Calculated properties

formula & symmetry & case & theory & remark & energy of formation [eV/atom] & expt. \\
\hline
ZrO1.875S0.125 & No. 14 & substitutionally disordered alloy & r2SCAN meta-GGA & - & -3.55 & - \\
Al3RhC3 & No. 166 & substitutionally disordered alloy & r2SCAN meta-GGA & The cell didn't keep the structure that is given, since its atoms moved up to 1.4 Å from their sites, so its values are those of a distorted form; Its Rh was calculated without spin, though such an ion may have a moment. In our three tests the state with spin was the lower, so these values may be a wrong state's & 0.12 & - \\
Ru0.5Rh0.5Al & Pm-3m & random alloy & r2SCAN meta-GGA & - & -0.99 & - \\
titanium(IV) telluride & No. 186 & - & r2SCAN+rVV10 & - & -0.82 & TiTe2 (P-3m1): formation enthalpy = -50.9 kcal/mol, or -0.736 eV/atom \\
HgBiSb & I4mm & - & r2SCAN+rVV10 & - & 0.09 & - \\
Ca2Ni0.75Co0.25WO6 & No. 14 & substitutionally disordered alloy & r2SCAN+U & - & -2.63 & - \\
Sn6SiO8 & P63mc & - & r2SCAN meta-GGA & - & -1.68 & - \\
ZnTeI & C2/m & - & r2SCAN+rVV10 & - & -0.49 & - \\